Calculated properties

Within r2SCAN meta-GGA, the (10-11) surface of Ta6Fe7 in R-3m (12.3 Å film) is found to have a nearest-neighbor distance averaged over all atoms of 2.563 Å, a vertical distance between the film's topmost and bottommost nuclei of 11.91 Å and a minimum nearest-neighbour distance of 2.372 Å.

Zn2HgCdTe4 in Pm was studied in DFT (PBEsol), where its VRH shear modulus G equals 17.50 GPa, its E_VRH equals 46.44 GPa, its Poisson's ratio from the Hill-averaged bulk and shear moduli equals 0.327, its longitudinal sound velocity vl (polycrystalline) equals 3.268 km s⁻¹, its polycrystalline shear wave velocity equals 1.657 km s⁻¹ and its elastic-constant Debye temperature TD equals 175.9 K.

Within MACE-MPA-0 (machine-learned potential), neutral antisite As on the Sb sublattice (As_{Sb}) in Ga3InAs2Sb2 in Cmm2 (32 atoms per supercell, pure elements as reference) is found to have a ΔEf of -0.29 eV.

A (110) film of AuMgSr2 (slab thickness of about 8 Å, indexed in the ordered cell, Au atoms nearest the surface replaced with Cu) was studied in HSE06 hybrid DFT, where its work function φ equals 2.55 eV.

The (001) surface of CrPd4 in I4/m (5.8 Å film) was studied in HSE06 hybrid DFT (remark: not the ground state), where its net magnetic moment μ equals 0.73 μ_B/atom.

Within mBEEF, Ag-site Cd (Cd_{Ag}) (11-fold site) in Al4Ag6Y in P-6m2 (1/18 substitution) is found to have a density of electronic states g(E) within roughly 0.4 eV on either side of the Fermi level of 0.294 states/eV per atom.

Ga4TeSe2S in P3m1 was studied in PBE0, where its computed largest gap near EF equals 2.185 eV and its computed energy of the lowest unoccupied state relative to the highest occupied state equals 2.185 eV.

A neutral Au vacancy defect (v_{Au}) (next to 3 Au and 11 Nb) in Au3Nb13 in Amm2 (supercell of 32 atoms, under niobium-rich conditions) was studied in DFT (PBEsol), where its ΔEf equals 2.35 eV.

Ni5V in C2/m was studied in SevenNet-0 (machine-learned potential), where its bulk modulus K equals 184 GPa.

Within r2SCAN meta-GGA, CrTi2N3 in C2/m is found to have a ΔHf of -1.55 eV per atom.

Within r2SCAN meta-GGA, the (001) surface of Sn2AuSr in Cmcm (7.0 Å slab) is found to have a work function φ of 3.85 eV.

Neutral antisite Te on the Pb sublattice (Te_{Pb}) (site 5 of 6) in Cd2Pb6SeTe7 in Pm (32 atoms per supercell, pure elements as reference) was studied in DFT-LDA (remark: doubtful: it includes the strain energy of another functional's geometry), where its ΔEf equals 1.15 eV.

The (10-10) surface of LaRhIn in P-62m (19.6 Å film) was studied in r2SCAN meta-GGA, where its nearest-neighbor distance averaged over all atoms equals 2.879 Å, its vertical distance between the film's topmost and bottommost nuclei equals 18.34 Å and its minimum nearest-neighbour distance equals 2.740 Å.

The (001) surface of AlBiO3 in Pcca (14.7 Å slab) was studied in HSE06 hybrid DFT, where its E_vac − E_CBM equals 3.20 eV.

Within HSE12s, the (110) surface of Zr2Hf3CN4 in I4/mmm (4.5 Å slab) is found to have a density of electronic states g(E) within roughly 0.2 eV on either side of the Fermi level of 0.403 states/eV per atom.

The (100) surface of ZnPtHf in Cmcm (8.6 Å slab) was studied in r2SCAN meta-GGA, where its nearest-neighbor distance averaged over all atoms equals 2.644 Å, its vertical distance between the film's topmost and bottommost nuclei equals 6.600 Å and its minimum nearest-neighbour distance equals 2.618 Å.

A sheet of Hf3TiSe8 in R-3m (1 layer) was studied in HSEsol, where its computed bandgap equals 0.81 eV.

GaAgFr2F6 in Fm-3m was studied in r²SCAN+rVV10, where its computed largest gap near EF equals 3.284 eV and its computed energy of the lowest unoccupied state relative to the highest occupied state equals 3.284 eV.

The (101) surface of Nb5CrMn4 in P4/mmm (11.9 Å film) was studied in HSEsol (remark: doubtful: it includes the strain energy of another functional's geometry), where its surface energy σ equals 1.95 J m⁻².

Within r²SCAN+rVV10, ZnCu14Mn in Amm2 is found to have a density of electronic states g(E) within roughly 0.4 eV on either side of the Fermi level of 0.333 states/eV per atom, a spin polarisation of the electronic states near the Fermi level of -14.52 % and a largest on-site spin moment of 3.973 μ_B.

Within HSE06 hybrid DFT, In-site Na (Na_{In}) in InTi2N MAX phase (1/8 substitution) is found to have a density of electronic states g(E) within roughly 0.4 eV on either side of the Fermi level of 0.403 states/eV per atom.

Within PET-MAD-S 1.6 (machine-learned potential), Ga3InP4 in Pm-3m is found to have a ΔHf of 0.00 eV per atom.

Within r2SCAN meta-GGA, a neutral Y vacancy defect (v_{Y}) in ScY2As2 in P4/mbm (30-atom simulation cell) is found to have a mean outward relaxation of the nearest neighbours around the defect of -0.049 Å and a largest host-atom relaxation distance of 0.353 Å.

Within DFT (PBEsol), the (100) surface of Sc2YN3 in Pmmn (9.7 Å slab) is found to have an E_vac − E_CBM of 2.60 eV.

The (110) surface of AuRu2Y3 in P4/mmm (7.2 Å slab) was studied in SevenNet-l3i5 (machine-learned potential), where its surface energy σ equals 0.91 J m⁻².

Ga-site Co (Co_{Ga}) in gallium(III) sulfide (Ga2S3) in I4_1md (1/16 substitution) was studied in r²SCAN+rVV10, where its net spin magnetisation per cell equals 4 μ_B and its largest on-site spin moment equals 2.577 μ_B.

Within HSE06 hybrid DFT, Sn2Ag3Ni3 in R-3m is found to have a density of electronic states g(E) within roughly 0.2 eV on either side of the Fermi level of 0.302 states/eV per atom.

CuSnO2 in P4mm was studied in rev-vdW-DF2, where its atomic volume equals 15.9 Å^3/atom.

Within DFT (PBEsol), InAlScYN4 in P2/m is found to have a hole effective mass mh* harmonically averaged over directions of 0.813 mₑ, a VRH shear modulus G of 111.6 GPa, an E_VRH of 281.7 GPa, a highest zone-center phonon frequency of the computed cell of 623.5 1/cm, a mixing enthalpy with respect to P2/m YSc2InN4 and P2/m YAl2InN4 of 11.79 meV atom⁻¹ and a Poisson's ratio from the Hill-averaged bulk and shear moduli of 0.262.

Within rVV10, P substituting for S in KN2O2SF5 in P21/m (1 in 4) is found to have a net spin magnetisation per cell of 1 μ_B and a largest on-site spin moment of 0.216 μ_B.

The (010) surface of Sc2Cr2CSi2 in C2/m (8.6 Å film) was studied in HSE06 hybrid DFT (remark: doubtful: it includes the strain energy of another functional's geometry), where its surface energy σ equals 2.39 J m⁻².

Within optB88-vdW, Ca-site Sc (Sc_{Ca}) in 6R-calcium disilicide (1/8 substitution) (remark: doubtful: it includes the strain energy of another functional's geometry) is found to have a substitutional energy of 0.47 eV.